Computed values

hafnon (HfSiO4), vacancy-N pair (V_O–N_O), charge state +2, Cs symmetry by r2SCAN -> N–Si bond length at the defect 1.762 Å, total magnetic moment (spin contribution) 1 μB